Task: estimate the r2SCAN+rVV10 shifted to the HSE06 gap result for monoclinic Hg₅TlCl₁₁ in C2/m.
Answer: long-wavelength limit of the optical refractive index n∞ 1.97, high-frequency dielectric constant 3.88, real refractive index (589 nm) 2.02, optical anisotropy Δn in the long-wavelength limit 0.252, optical birefringence at 589 nm 0.274 and Abbe number 27

Q: What does r2SCAN+rVV10 shifted to the HSE06 gap give for orthorhombic MnRb₂S₂ in Ibam?
A: The long-wavelength limit of the optical refractive index n∞ is 1.96, the high-frequency dielectric constant is 3.84, the real refractive index (589 nm) is 2.04, the optical anisotropy Δn in the long-wavelength limit is 0.107, the optical birefringence at 589 nm is 0.131 and the Abbe number is 17.

Q: What does r2SCAN shifted to the HSE06 gap give for NaLiZn2F8 in C2/m?
A: The long-wavelength limit of the optical refractive index n∞ is 1.89, the high-frequency dielectric constant is 3.57, the real refractive index (589 nm) is 2.42, the optical anisotropy Δn in the long-wavelength limit is 0.689, the optical birefringence at 589 nm is 1.397 and the energy at which direct absorption first reaches 1 per micrometre is 2.31 eV.

Task: estimate the r2SCAN shifted to the HSE06 gap result for Li2ZnGeS4 in Pc.
Answer: long-wavelength limit of the optical refractive index n∞ 2.15, high-frequency dielectric constant 4.63, real refractive index (589 nm) 2.23, optical anisotropy Δn in the long-wavelength limit 0.020, optical birefringence at 589 nm 0.024 and Abbe number 21

Task: estimate the r2SCAN+U shifted to the HSE06 gap result for Ac2U2O7 in Fd-3m.
Answer: long-wavelength limit of the optical refractive index n∞ 2.08, high-frequency dielectric constant 4.34, real refractive index (589 nm) 2.23, energy at which direct absorption first reaches 1 per micrometre 2.11 eV, calculated E_onset − Eg 0.40 eV and energy at which direct absorption first reaches 10 per micrometre 5.53 eV

Q: What does r2SCAN+rVV10 shifted to the HSE06 gap give for cubic ordered CsBr₀.₂₅Cl₀.₇₅ in Pm3̄m?
A: The long-wavelength limit of the optical refractive index n∞ is 1.59, the high-frequency dielectric constant is 2.52, the real refractive index (589 nm) is 1.61, the Abbe number is 45, the energy at which direct absorption first reaches 1 per micrometre is 6.02 eV and the calculated E_onset − Eg is 0.16 eV.

Task: estimate the r2SCAN shifted to the HSE06 gap result for monoclinic ReInSr₂O₆ in P2₁/c.
Answer: long-wavelength limit of the optical refractive index n∞ 2.39, high-frequency dielectric constant 5.71, real refractive index (589 nm) 1.07, optical anisotropy Δn in the long-wavelength limit 0.166, optical birefringence at 589 nm 0.599 and energy at which direct absorption first reaches 1 per micrometre 1.47 eV

Q: What does r2SCAN+rVV10 shifted to the HSE06 gap give for monoclinic BaN in C2/m?
A: The long-wavelength limit of the optical refractive index n∞ is 2.84, the high-frequency dielectric constant is 8.09, the real refractive index (589 nm) is 3.16, the optical anisotropy Δn in the long-wavelength limit is 0.282, the optical birefringence at 589 nm is 0.597 and the energy at which direct absorption first reaches 1 per micrometre is 1.32 eV.

Task: estimate the r2SCAN+U shifted to the HSE06 gap result for LiV2O5 in Pmn21.
Answer: long-wavelength limit of the optical refractive index n∞ 2.15, high-frequency dielectric constant 4.63, real refractive index (589 nm) 2.35, optical anisotropy Δn in the long-wavelength limit 0.299, optical birefringence at 589 nm 0.591 and energy at which direct absorption first reaches 1 per micrometre 2.70 eV

Task: estimate the r2SCAN+rVV10 shifted to the HSE06 gap result for monoclinic PaNd₂K₂Se₆ in C2/m.
Answer: long-wavelength limit of the optical refractive index n∞ 2.21, high-frequency dielectric constant 4.87, real refractive index (589 nm) 2.46, optical anisotropy Δn in the long-wavelength limit 0.195, optical birefringence at 589 nm 0.421 and energy at which direct absorption first reaches 1 per micrometre 2.07 eV

Q: What does r2SCAN+rVV10 shifted to the HSE06 gap give for GdInCl6 in C2?
A: The long-wavelength limit of the optical refractive index n∞ is 1.79, the high-frequency dielectric constant is 3.21, the real refractive index (589 nm) is 1.82, the optical anisotropy Δn in the long-wavelength limit is 0.033, the optical birefringence at 589 nm is 0.036 and the Abbe number is 34.

Task: estimate the r2SCAN shifted to the HSE06 gap result for BaZnV2O7 in P21/c.
Answer: long-wavelength limit of the optical refractive index n∞ 1.99, high-frequency dielectric constant 3.98, real refractive index (589 nm) 2.05, optical anisotropy Δn in the long-wavelength limit 0.092, optical birefringence at 589 nm 0.106 and Abbe number 27